With HSE06, we obtain for SrGe₂ [I4₁/amd] (remark: doubtful: it includes the strain energy of another functional's geometry) a formation energy of -0.5 eV atom⁻¹. With LDA, we obtain for Pt5CdP [P4/mmm] (remark: doubtful: it includes the strain energy of another functional's geometry) a formation energy of -0.4 eV atom⁻¹. With PBEsol, we obtain for NbV3Ni4 [I4mm] a formation energy of -0.1 eV atom⁻¹. With PET-MAD-S 1.6 (machine-learned potential), we obtain for RbYF4 [P4/mmm] a formation energy of -4.0 eV atom⁻¹. Calculations on Ca2Ag2SeTeF2 [P4mm] with vdW-DF yield a formation energy of -2.1 eV atom⁻¹. Calculations on SrCuAs [P63/mmc] with PBEsol+D3(BJ) yield a formation energy of -0.8 eV atom⁻¹. Calculations on CdPdAu₆ [I4/mmm] with SCAN (remark: doubtful: it includes the strain energy of another functional's geometry) yield a formation energy of -0.1 eV atom⁻¹. With HSE06, we obtain for Ag₂In₂TeSe₃ [C2] a formation energy of -0.5 eV atom⁻¹.